{"formula": "ruthenium monosilicide", "sg": "Pm3̄m", "case": "uniaxial strain ⊥ (100), zero transverse strain", "xc": "r²SCAN", "remark": "not checked against measurements; run without spin, though a magnetic state lies lower at the highest stress; in r2SCAN an instability sets in before the peak", "ideal strength in uniaxial strain (first peak of the true stress) [GPa]": 48.6, "engineering tensile strain at the peak stress [%]": 42, "ratio of the ideal strength to the longitudinal modulus": 0.090}
{"formula": "metallic rhodium", "sg": "Fm3̄m", "case": "uniaxial strain ⊥ (110), zero transverse strain", "xc": "r²SCAN", "remark": "not checked against measurements; run without spin, though a magnetic state lies lower at the highest stress; in r2SCAN an instability sets in before the peak", "ideal strength in uniaxial strain (first peak of the true stress) [GPa]": 36.0, "engineering tensile strain at the peak stress [%]": 45, "ratio of the ideal strength to the longitudinal modulus": 0.069}
{"formula": "GaSb", "sg": "F-43m", "case": "in uniaxial strain normal to (100), lateral lattice held", "xc": "HSE06 on r2SCAN geometries", "remark": "not checked against measurements; a rough estimate, from a coarse k-mesh", "ideal strength in uniaxial strain (estimated at r2SCAN's peak strain) [GPa]": 14.0}